DFT-HSE06 predicts that W on Hf's site next to a vacancy of O in monoclinic HfO2 (P21/c) (charge -1, spin 3/2, on the O site with 3 Hf at a mean 2.08 Å, about C1 symmetry) has a total hafnium spin population of 0.22 electrons, a total oxygen spin population of 0.59 electrons and a total tungsten spin population of 2.19 electrons.